{"compound": "Co1 Mo1 Ta1", "space_group": "No. 74", "system": "superlattice with 1/1 periodicity", "method": "PBEsol", "mean distance from Co to its 6 nearest neighbours [Å]": 2.485}